Calculated properties

Compound & Case & Theory & Remark & Result \\
\hline
gas-phase protolysis CuCl + CH3CH(CH3)OH → Cu(CH3CH(CH3)O) + HCl & - & PW6B95-D3(BJ)//ωB97X-D3(BJ) & the same calculation in ωB97M-V missed its lab check on transition metals' reaction enthalpies & heat of reaction ΔH at 298 K 119.0 kJ mol⁻¹ \\
the gas-phase silylation Al(CH3)2Cl + SiH2Cl2 → Al(SiHCl2)(CH3)Cl + CH4 & - & CCSD(T)//ωB97X-D3(BJ) & not checked against measurements & heat of reaction ΔH at 298 K 2.6 kJ mol⁻¹ \\
gas-phase reaction Sc(Me-amd)3 → Sc(CH3NC(CH3)NCH2)(Me-amd)2 + H & Me-amd: N,N'-dimethylacetamidinate & ωB97M(2)//PBE0-D3(BJ) & not checked against measurements & ΔH$_{rxn}$ at 298 K 360.8 kJ mol⁻¹ \\
gas-phase reaction WOI4 → WOI3 + I & - & rev-vdW-DF2//PBE0-D3(BJ) & not checked against measurements & ΔH$_{rxn}$ at 298 K 147.4 kJ mol⁻¹ \\